crystal; space group; theory; pressure derivative of the band gap [meV/GPa]; calculated band gap volume deformation potential [eV]; calculated rate of change of the minimum vertical gap with the natural logarithm of volume [eV]; bulk modulus B [GPa]
GaAlO3; Pna2_1; r2SCAN meta-GGA; 46.8; -9.81; -9.81; 210